Calculated properties

## Pt(CO) on Si-terminated PtSi(011) (cell axes b < a < c) pre-covered with 15.8 Si/nm², 1.58 nm² cell
r²SCAN+rVV10//rev-vdW-DF2 results
remark: the same calculation in rev-vdW-DF2 missed its lab check on clean surfaces; the surface itself rearranges; the search may have missed a lower arrangement of the layer
formation energy (against Pt(s), CH4(g), H2O(g) and H2(g)): 0.44 eV
change in adsorption energy from the clean surface (positive if weaker): -0.85 eV

## 2H-aluminum nitride, Be–Sc defect pair (BeAl–ScAl), charge +1, spin 1, about C1 symmetry, nucleus: Al with 4 N at 1.87 to 1.90 Å, 1.89 Å from the atom with the most spin
DD-PBE0 on HSE06 geometries results
quadrupole coupling eQVzz/h of ²⁷Al: 5.00 MHz
net spin on the atom (in its Voronoi cell): -0.002 electrons

## monoclinic gallium oxide, N–Si defect pair (NO–SiGa), charge 0, at a 4-fold site of O and a 4-fold site of Ga, Cs symmetry, local vibrational mode: the highest of 4, shared by the defect's N and Si
r2SCAN results
share of the mode's kinetic energy (on the defect's N): 0.67
share of the mode's kinetic energy (on the defect's Si): 0.23

## W_Ga + H near the interface of amorphous Al2O3 on amorphous InGaZnO4, 2.6 Å into the amorphous InGaZnO4 from interface 2
HSE06 results
remark: one site in one model; includes a wider rearrangement of the stack; an unsure charge correction; its depth differs with its charge; not checked against measurements
binding energy (positive if bound) relative to a free H atom (Fermi level at the VBM of amorphous InGaZnO4): 5.80 eV
binding energy (positive if bound) relative to a free H atom (Fermi level at mid-gap of amorphous InGaZnO4): 4.49 eV
binding energy (positive if bound) relative to a free H atom (Fermi level at the CBM of amorphous InGaZnO4): 3.17 eV

## polar orthorhombic hafnium oxide (space group No. 29), substitutional Si on the Hf site (SiHf), net spin 1 μB at charge -1 and 0 μB at charge -2
HISS results
mass-weighted displacement ΔQ between the charge states (-1/-2): 2.47 amu^½ Å
largest displacement of an atom between the charge states (-1/-2): 0.17 Å

## gaseous InC6H13O3 in the saturated vapor over solid In2(C4H7O3)2(Me)4 (C4H7O3 has SMILES COC(=O)C(C)[O-]), molecular crystal, space group P21
PBE0-D4//rev-vdW-DF2 results
remark: the same calculation in rev-vdW-DF2 missed its lab check on differences between like compounds; melting and decomposition are ignored; this method overstates metal-organics' vapor pressures, on average over tenfold
mole fraction (at the temperature where the vapor pressure is 1 Torr): 1.5e-05

## TS2 (Ti(OH)2F-OTi(OH)3 + HCl, Ti–O cleavage, TiO2 cluster model, aq.), 3 further explicit waters, etchant at 1 mol/L, its parts already together, a path on which the metal first binds the new group; at this point: Ti-O breaks
B3LYP-D4/C-PCM results
Ti-O distance (bond to the leaving group): 3.231 Å
magnitude of the imaginary frequency: 74 cm-1

## a regular Hf-O bond near the interface of HfO2 on Ge(001), 1.8 Å into the amorphous HfO2 from interface 1, the upper (001) face of Ge against HfO2, total charge 0, reaction: among the atoms of Hf-O + HF, a step that breaks O-Hf, O-Hf, O-Hf, O-Hf, Hf-O and O-H and forms O-Hf and O-H
r²SCAN + harmonic transition-state theory results
remark: one path at one site in one model; a more direct path may be much lower; only H's modes are counted, with one too many at the saddle; no tunnelling; not checked against measurements
kinetic isotope effect on the forward rate, hydrogen over deuterium (at 125 °C): 1.7
kinetic isotope effect on the forward rate, hydrogen over deuterium (at 400 °C): 1.4
kinetic isotope effect on the reverse rate, hydrogen over deuterium (at 125 °C): 1.5
kinetic isotope effect on the reverse rate, hydrogen over deuterium (at 400 °C): 1.4

## aluminum (space group No. 225), randomly distributed substitutional Ta on Al sites, 5.8 per 100 lattice sites
PBEsol results
root-mean-square displacement of the atoms from their lattice sites: 0.06 Å
largest principal strain against the perfect crystal at equal volume (in any cell, uncertain by up to 2 points): 0.6 %

## rhombohedral lanthanum aluminate, substitutional vanadium on the Al site
r²SCAN with HSE06 band edges results
remark: such peaks were too low in GaN; this method missed its lab check on levels
emission peak if radiative (hole capture at charge 0): 2.11 eV

## MgO(111) bearing 13.1 bridging OH per nm², band of the symmetric N-C stretch of CH3 bonded to N (3 modes per cell) at the reacting site after the step O-H* + Hf(NMe2)4 → O-Hf(NMe2)3* + HNMe2, 0.9 nm² cell
r²SCAN+rVV10 results
remark: such values missed their lab check in r2SCAN+rVV10; the product may have lower forms
harmonic wavenumber (intensity-weighted mean): 962 cm-1
harmonic wavenumber with D in place of H: 831 cm-1

## reaction Si2H6* → 2 SiH3* on Si-terminated NiSi2(111) precovered with 5.2 CH2CHCH2 per nm², 1.15 nm² cell
RPBE//rev-vdW-DF2 results
remark: not checked against measurements; the surface itself rearranges; the layer rearranges into a lower form than its reference; the layer has a lower arrangement that the search missed; the search may have missed a lower arrangement of the layer
reaction energy (each species adsorbed separately): 1.08 eV

## H-terminated 4H-SiC(0001) (one H per surface Si atom), etch step (*C)3Si• + BCl3(g) → (*C)3SiCl + BCl2(g) (the dangling bond taking Cl from BCl3), 0.98 nm² cell
HSE06-D3(BJ)//r²SCAN+rVV10 with a ωB97M-V cluster correction results
remark: not checked against measurements; on the hexagonally stacked one of this polytype's two terraces
adsorption energy before reaction (negative if bound): -0.37 eV
reaction energy (from the separated reactants to the separated products): 0.10 eV
reaction energy (from the separated reactants to the adsorbed products, before desorption): -0.21 eV
desorption energy of the gaseous product: 0.31 eV

## a-InGaZnO (In:Ga:Zn = 3:1:1), O atom (neighbours Ga at 1.83 Å (which has 4 O), Zn at 1.95 Å (4 O), In at 2.08 Å (5 O)), defect-free, quenched sample 8, 1 eV broadening, energy scale calibrated to ZnO's measured peak
r²SCAN with half a core hole results
remark: not checked against measurements; a learned potential made the glass
peak cross-section of the O K-edge absorption (1st of 2 peaks): 1.18 Mb
peak cross-section of the O K-edge absorption (2nd of 2 peaks): 0.68 Mb

## interstitial O near the interface of Al2O3 on 4H-SiC(0001), 5.0 Å into the 4H-SiC from interface 2, the C face, (000-1), of 4H-SiC against Al2O3, bonded to 1 C + 2 Si at charge +2, bonded to 3 Si at charge -2
HSE06 results
remark: one site in one model; one charge is only metastable; this method missed its lab check
transition level above valence band of 4H-SiC (+2/+1): -0.21 eV
transition level below conduction band of 4H-SiC (+2/+1): 3.34 eV
transition level above valence band of amorphous Al2O3 (+2/+1): 2.34 eV
transition level below conduction band of amorphous Al2O3 (+2/+1): 3.10 eV

## iron at the coincidence-lattice interface of ruthenium (0001) with the titanium-terminated (111) face of TiN, one solute atom per 1.01 nm², matched at 16:13 surface cells, rotated by 13.9°, TiN strained by 0.3% and 0.3%
RPBE results
remark: the same calculation in r2SCAN missed its lab check; an idealized interface, with no sites tried inside the TiN; the conductor would break within itself first
Rice-Wang change in the work of separation per solute atom (negative if embrittling) (solute on the Ru fracture surface): -0.12 eV

## CoSi2(111) without adsorbates, its outer trilayer consisting of one Co plane between two Si planes, F atom (bonded to Ta; one of 3 alike) of intact adsorbed TaF5, coverage 0.91 per nm²
r²SCAN on r²SCAN+rVV10 geometries results
remark: partly dissociated, with a bond stretched by over 18%
Bader charge of F (ground state): -0.62 e
Bader charge of F (with the core hole, counting its charge): 0.03 e
adsorbate's gain of Bader electrons with the core hole (which overstates the charge transfer): 0.68
range of the initial-state F 1s shifts over the like atoms (highest less lowest): 0.18 eV

## RuO4 adsorbed on θ-TaN(0001), with a full layer of NH in the places of the next N, coverage 1.12 per nm², intact
r²SCAN+rVV10 results
remark: an idealized termination; a bond of the surface opens
net Bader charge on the adsorbate: -1.78 e
work function change on adsorption: 2.34 eV
magnitude of the adsorbate's Hirshfeld spin moment: 0.80 μB

## B2H6/GaN(10-10) adsorption system with a bare substrate, coverage 1.01 per nm², intact
RPBE-D3//r²SCAN+rVV10 results
remark: not checked against measurements; at best metastable, as a reacted form is lower in r2SCAN+rVV10
adsorption energy (negative if bound): -0.55 eV

## gas-phase reaction Cr(CO)4(PH3)⁻ → Cr(CO)4⁻ + PH3
ωB97M-V//ωB97X-D3(BJ) results
remark: not checked against measurements
dissociation energy at 0 K: 1.25 eV

## Ga-Zn-O in the amorphous phase (Ga:Zn at. ratio 1:2), Ga atom (bonded to 4 O; 2.90 Å from the defect) at an O vacancy (charge +2; the missing O was bonded to 1 Ga and 2 Zn; nearest metals Zn at 2.3 Å, Zn at 2.6 Å, Ga at 2.9 Å, Zn at 3.1 Å and Zn at 3.1 Å)
HSE06 on r²SCAN geometries results
remark: such values missed their lab check; a learned potential made the glass
quadrupole coupling C_Q of ⁷¹Ga: 27.8 MHz

## gaseous SbH2(NEt2), name: (diethylamido)dihydridoantimony
ωB97M-V//ωB97X-D3(BJ) results
remark: not checked against measurements; the ion is at best metastable
adiabatic ionization energy: 7.38 eV
adiabatic electron affinity: -0.24 eV
anion vertical detachment energy: 1.12 eV

## a-InGaZnO (In:Ga:Zn = 2:1:1), O atom (neighbours Ga at 1.83 Å (which has 4 O), Zn at 1.90 Å (4 O), In at 2.18 Å (3 O); 2.27 Å from the defect) at an O vacancy holding one H (charge -1; as H on metal; the missing O was bonded to 1 In and 2 Ga; nearest metals Ga at 1.9 Å, Ga at 2.0 Å, In at 2.3 Å, In at 3.0 Å and Zn at 3.5 Å)
HSE06 ΔSCF on r²SCAN geometries results
remark: not checked against measurements; a learned potential made the glass; it may ionize in a larger cell; metals trap two of the electrons, and in HSE06 such forms are almost never as stable as charge +1; without the cell's charged background, about 0.2 eV higher per unit of positive charge
core-level O 1s binding-energy shift (relative to its element's mean in the defect-free film): -0.24 eV

## gaseous AsH(NEt2)2⁻, doublet, anion of: bis(diethylamino)arsine
ωB97X-D3(BJ) results
remark: the ion is at best metastable
zero-point energy: 7.710 eV

## gaseous TaCl5(thf), name: pentachloro(tetrahydrofuran)tantalum
G0W0@ωB97X-D3(BJ)//ωB97X-D3(BJ) results
remark: not checked against measurements
binding energy of occupied level 13 (counted from the highest, with levels of like energy grouped): 14.1 eV
binding energy of occupied level 14 (counted from the highest, with levels of like energy grouped): 14.8 eV
binding energy of occupied level 15 (counted from the highest, with levels of like energy grouped): 15.4 eV
binding energy of occupied level 16 (counted from the highest, with levels of like energy grouped): 16.1 eV
binding energy of occupied level 17 (counted from the highest, with levels of like energy grouped): 16.2 eV
binding energy of occupied level 18 (counted from the highest, with levels of like energy grouped): 18.2 eV

## reaction Mo(CH2CHCH2)Cp(CO)2* → Mo(CH2CHCH2)Cp(CO)* + CO* on Mo(110) precovered with 4.6 O per nm², 1.75 nm² cell
r²SCAN+rVV10//rev-vdW-DF2 results
remark: the same calculation in rev-vdW-DF2 missed its lab check on clean surfaces' barriers; any barrier to entering the layer is left out
energy of the transition state relative to the gas-phase reactant: -4.95 eV

## Ga-Zn-O in the amorphous phase (Ga:Zn at. ratio 5:1), O atom (bonded to 3 Ga; 3.18 Å from the defect) at an O vacancy (charge +2; the missing O was bonded to 3 Ga; nearest metals Ga at 1.9 Å, Ga at 2.2 Å, Ga at 2.3 Å, Ga at 3.0 Å and Ga at 3.5 Å)
LAK on r²SCAN geometries results
remark: such values missed their lab check; a learned potential made the glass
quadrupole coupling C_Q of ¹⁷O: 5.85 MHz

## amorphous SiO2 with a surface OH density of 4.1 nm⁻², reaction O-H* + O-Ta(NtBu)(NMe2)2* → (O)2Ta(NtBu)(NMe2)* + HNMe2 (later ligand exchange; following O-H* + Ta(NtBu)(NMe2)3 → O-Ta(NtBu)(NMe2)2* + HNMe2; the grafted Ta is bonded to one O of the surface), 1.45 nm² cell
HSE06-D3(BJ)//r²SCAN+rVV10 results
remark: one patch of a glass that a learned potential made
calculated gap of the thin slab with its surface states (before the step): 5.12 eV
highest occupied level of the slab (before the step, relative to vacuum): -6.18 eV
lowest unoccupied level of the slab (before the step, relative to vacuum): -1.06 eV
calculated gap of the thin slab with its surface states (at the transition state): 5.22 eV

## Hf(NH3)F4(a) → HfF4(a) + NH3(a), HfN(100), Hf/N termination
rev-vdW-DF2 results
remark: this method puts whole depositions too far uphill
reaction energy (each species adsorbed separately): 0.13 eV

## titanium carbide (space group No. 225), solute Re atoms, rich limits set by the pure elements or spontaneous vacancies, ignoring other compounds
r2SCAN results
remark: not checked against measurements
equilibrium activation energy of diffusion as an interstitial, from its most stable site (Ti-rich): 9.46 eV
equilibrium activation energy of diffusion as an interstitial, from its most stable site (C-rich): 10.26 eV

## InGaZnO4 (amorphous, quench rate = 270 K/ps), O atom (neighbours Ga at 1.87 Å (which has 4 O), Zn at 2.06 Å (4 O), Ga at 2.18 Å (5 O), In at 2.23 Å (5 O)), defect-free, quenched sample 5, 1 eV broadening, energy scale calibrated to ZnO's measured peak
LAK with a full core hole on r²SCAN geometries results
remark: not checked against measurements; a learned potential made the glass
peak cross-section of the O K-edge absorption (1st of 2 peaks): 1.17 Mb
peak cross-section of the O K-edge absorption (2nd of 2 peaks): 0.74 Mb

## gaseous IrHCl3, name: trichlorohydridoiridium
binary-encounter-Bethe (BEB) theory on G0W0 levels//ωB97X-D3(BJ) results
remark: not checked against measurements
electron-impact ionization rate coefficient (Maxwellian electrons, kT = 2 eV): 3.9e-16 m³/s
electron-impact ionization rate coefficient (Maxwellian electrons, kT = 3 eV): 3.4e-15 m³/s
electron-impact ionization rate coefficient (Maxwellian electrons, kT = 5 eV): 2.3e-14 m³/s
electron-impact ionization rate coefficient (Maxwellian electrons, kT = 10 eV): 1.2e-13 m³/s